Simulation summary

With ωB97M-V/SMD//B3LYP-D4 with no outer waters, we obtain for aqueous [Sr(C10H12N2O8)(H2O)3]²⁻ (tricapped trigonal prismatic, singlet, ligand bound by 2 amine N and 4 carboxyl O; ligand, in any protonation state: ethylenediaminetetraacetate) a min. Wiberg BO for Sr–O(carboxyl) of 0.04, a Sr–O(ligand carboxyl) Wiberg bond order (max.) of 0.06, a Wiberg bond index (WBI) for Sr–N(amine) of 0.04, a lowest Sr–H2O bond order (Wiberg) of 0.03 and a max Wiberg BO for Sr–aqua bonds of 0.05.